Simulation summary

- SiC [P63/mmc, #194]: MS2 DOS near EF (about ±0.2 eV) 0.090 states/eV per atom
- CuGeSb2Te5 [P3m1, #156], -0.5% uniaxial strain along [1-100]: vdW-DF-C09 DOS near EF (about ±0.2 eV) 0.454 states/eV per atom
- CoCu3 [P-6m2]: GGA-PBEsol DOS near EF (about ±0.2 eV) 0.642 states/eV per atom, mean Fermi velocity ⟨vF⟩ 4.409 10⁵ m/s, spin polarization P close to the Fermi level -48.08 %, maximum spin magnetic moment on a single atom 1.631 Bohr magnetons
- Hf2ZrNbSi4 (hafnium zirconium niobium silicide) [Pmmm, #47], at 12 GPa: GGA-PBE DOS near EF (about ±0.2 eV) 0.473 states/eV per atom
- Ag2PbGeS4 [C2/m, #12], on the lattice of Na2PbGeS4: GGA-PBE DOS near EF (about ±0.2 eV) 0.382 states/eV per atom
- WNiAl2 [Fm-3m]: DFT-LDA DOS near EF (about ±0.2 eV) 0.784 states/eV per atom, mean Fermi velocity ⟨vF⟩ 3.860 10⁵ m/s
- TaMoN2 (tantalum molybdenum nitride) [P-3m1, #164]: GGA-PBE DOS near EF (about ±0.2 eV) 0.408 states/eV per atom, mean Fermi velocity ⟨vF⟩ 6.025 10⁵ m/s
- rock-salt ScP [Fm-3m]: DFT-LDA DOS near EF (about ±0.2 eV) 0.130 states/eV per atom
- Ge, free-standing 2D crystal: GFN1-xTB (tight binding) DOS near EF (about ±0.2 eV) 0.112 states/eV per atom
- HfTa2C3 [Immm], -1% biaxial strain in the (001) plane: PW91 DOS near EF (about ±0.2 eV) 0.281 states/eV per atom, ΔE vs. the undeformed cell 4.873 meV per atom, mean biaxial stress (tension positive) -6.746 GPa
- GeSi3C3Sn [P3m1, #156], +0.5% uniaxial strain along [1-100]: revPBE+D3(BJ) DOS near EF (about ±0.2 eV) 0.164 states/eV per atom
- Mn6AlBSb [P-6, #174], spins ferromagnetic: WC DOS near EF (about ±0.2 eV) 0.990 states/eV per atom, spin polarization P close to the Fermi level 34.41 %, maximum spin magnetic moment on a single atom 2.487 Bohr magnetons
- Ti-W compound TiW [Pmmn, #59]: GGA-PBE DOS near EF (about ±0.2 eV) 1.272 states/eV per atom
- 3C-Ag: optB88-vdW DOS near EF (about ±0.2 eV) 0.267 states/eV per atom, mean Fermi velocity ⟨vF⟩ 14.35 10⁵ m/s, polycrystalline shear modulus in the Voigt-Reuss-Hill approximation 29.65 GPa, Hill-averaged Young's modulus 81.15 GPa, stiffness matrix element C11 120.8 GPa, stiffness matrix element C12 93.66 GPa; vs experiment: shear modulus 29 GPa (polycrystal, cast block, average over directions, torsion), Young's modulus 75.8 GPa (298 K), C11 124 GPa (fcc, 298 K), C12 93.4 GPa (single crystal, 293 K)
- NbW3S8 (niobium tungsten sulfide), free-standing 2D crystal: GGA-PBE DOS near EF (about ±0.2 eV) 0.287 states/eV per atom
- TiPtSiGe [Pmn21, #31], +2% uniaxial strain along [100]: GGA-PBEsol (remark: doubtful: the average over energy may be far from the value at the Fermi level itself, and can even change the other way) DOS near EF (about ±0.2 eV) 0.398 states/eV per atom
- Sc2RuFeO6 (scandium ruthenium iron oxide) [Pmm2, #25]: GGA-PBE (remark: doubtful) DOS near EF (about ±0.2 eV) 0.357 states/eV per atom, spin polarization P close to the Fermi level -63.40 %, maximum spin magnetic moment on a single atom 3.505 Bohr magnetons
- Mg-La-Hg compound MgLaHg2 [Fm-3m, #225], +2% uniaxial strain along [110]: GGA-PBE DOS near EF (about ±0.2 eV) 0.499 states/eV per atom, mean Fermi velocity ⟨vF⟩ 7.111 10⁵ m/s, ΔE vs. the undeformed cell 1.603 meV per atom, applied uniaxial stress (σ > 0 for tension) 1.040 GPa
- rutile ReO2: MS2 DOS near EF (about ±0.2 eV) 0.627 states/eV per atom
- Ir-Ag compound IrAg [P-6m2, #187]: RPBE DOS near EF (about ±0.2 eV) 1.217 states/eV per atom
- VWSi4 (vanadium tungsten silicide) [Cmmm, #65], -1% uniaxial strain along [100]: DFT-LDA DOS near EF (about ±0.2 eV) 0.322 states/eV per atom
- TiReTe4 [P-6m2]: DFT-LDA DOS near EF (about ±0.2 eV) 0.739 states/eV per atom
- In3PSb2 [I4/mmm, #139], +0.8% uniaxial strain along [100]: revPBE DOS near EF (about ±0.2 eV) 0.589 states/eV per atom
- TcO2 (technetium oxide) [I41/amd, #141]: GGA-PBEsol DOS near EF (about ±0.2 eV) 0.783 states/eV per atom, energy difference ΔE with respect to the P21/c phase 320.2 meV per atom